formula, symmetry, case, experiment, method, remark, electron effective mass m* [m0]
Hf1 Pt1 S1 Se3, Pm, "freestanding sheet, 1 layer", -, DFT-LDA, -, 0.41
Bi1 S1 Sb1 Te2, R3m, -, -, PBE+D3(BJ), -, 0.12
Cs1 K1 Pt4 Se6, R3m, -, -, DFT (PBEsol), -, 0.35
Ge1 Lu1 Nb1 O8 Si1, I-4m2, -, -, DFT (PBE), -, 2.53
CdSiCl6, R3, -, -, GLLB-SC, -, 0.84
B6 N1 P5, P31m, -, -, GFN1-xTB (tight binding), -, 0.91
Cd3 Mg2 S4 Se2 Zn1, P3m1, -, -, DFT-LDA, -, 0.13
Al2 N5 Sc3, C2/m, -, -, DFT (PBE), -, 0.35
Sn4HfGe3N8, Pm, -, -, mBJ, -, 0.47
Ge4 Se3 Te1, R3m, -, -, DFT (PBE), -, 0.32
Ga1 In1 Se1 Te1, R3m, -, -, r2SCAN+D3(BJ), -, 0.12
cubic barium titanate, Pm-3m, -, "BaTiO3 (phase not stated): electron mass = 10 m_e (smallest effective mass, slightly oxygen-deficient)", r2SCAN meta-GGA, -, 0.64
Al1 As2 Ga1, Cm, -, -, DFT (PBEsol), -, 0.07
Cd3HgSeS3, Pm, -, -, DFT (PBE), -, 0.07
matlockite-type CaFCl, -, -, -, WC, -, 0.70
Mg3 O5 Zn2, C2/m, -, -, PBE+D3, -, 0.27
Al4 As4 Ga1 P1, I-4, -, -, PBE+D3(BJ), doubtful, 0.34
Ca1 O6 Pb1 Zr2, Pmm2, -, -, LDA+U, doubtful, 0.93
SrPbTiSnO6, F-43m, -, -, PBE+U, -, 0.43
Hf1 S4 Zr1, P2/m, "freestanding sheet, 3 layers", -, vdW-DF-cx, doubtful, 0.42
MoWSeTe3, Pmm2, -, -, rev-vdW-DF2, -, 0.55
Mo1 S2 Se2 W1, Cm, "freestanding sheet, 1 layer", -, DFT (PBEsol), doubtful, 0.53
Cs1 H4 Rb3, Pm-3m, -, -, DFT (PBEsol), -, 0.46
SnGe2SiO8, Pm, -, -, DFT (PBEsol), -, 0.25
gamma-Ca3P2O8, -, -, -, DFT (PBE), doubtful, 1.45
Mo2 S4 Se2 W1, Cm, "freestanding sheet, 1 layer", -, DFT-LDA, -, 0.49
O3 S2 Sc4 Se1, C2, -, -, DFT (PBE), doubtful, 1.83
W4Se7S, R3m, "sheet, 1 layer", -, PBE+D3(BJ), -, 0.59
Al1 In1 S3, Cc, -, -, DFT-LDA, -, 0.27
Al1 In2 N6 Sc3, C2/m, -, -, DFT (PBE), doubtful, 0.29
β-gallium selenide, P6_3/mmc, "freestanding sheet, 2 layers", -, DFT-LDA, -, 0.13
Cd3Br4Cl2, P-1, "sheet, 1 layer", -, DFT-LDA, -, 0.70